First-principles data

LiNiSn (31-3) surface (P2_1/m), treated as non-magnetic by DFT-r2SCAN → specific surface energy 0.93 J m⁻²